Simulation summary

Task: estimate the r²SCAN result for a (001)-oriented SrPd2As2 surface [I4/mmm] (terminated by half a layer of Sr over As).
Answer: surface energy per unit area 0.93 J/m^2

Task: estimate the HSE result for the (01-12) facet of BaSiF6 (barium hexafluorosilicate) [R-3m] (terminated by half a layer of F over 2 F and BaSi, from the bulk band edges).
Answer: VBM depth below vacuum 10.29 eV